First-principles data

According to optB88-vdW//rev-vdW-DF2, the reaction Mo(PhEt)2* → Mo(PhEt)* + PhEt* on Mo(110) precovered with 4.6 H per nm² (1.75 nm² cell, PhEt: ethylbenzene) (remark: the same calculation in rev-vdW-DF2 missed its lab check on clean surfaces' barriers; the path may rise further; any barrier to entering the layer is left out; only an estimate, as no saddle converged) has an apparent activation energy relative to the gas-phase reactant of -0.74 eV.
At the r2SCAN+rVV10//rev-vdW-DF2 level, the reaction Ru(cymene)(chd)* → Ru(cyclo[C(CH(CH3)2)CHCHC(CH2)CHCH])(chd)* + H* on Ru(0001) precovered with 3.8 NH per nm² (1.59 nm² cell, chd: 1,3-cyclohexadiene, cymene: p-cymene) (remark: the same calculation in rev-vdW-DF2 missed its lab check on clean surfaces' barriers; any barrier to entering the layer is left out) shows an apparent activation energy relative to the gas-phase reactant of -1.13 eV.
According to r2SCAN+rVV10//rev-vdW-DF2, the reaction Zn(C2H5)Cl* → ZnCl* + C2H5* on Rh(111) (remark: the same calculation in rev-vdW-DF2 missed its lab check; only an estimate, as no saddle converged; the slab's lower magnetic state isn't used; a reactant or product has no intact minimum) has an apparent activation energy relative to the gas-phase reactant of -1.91 eV.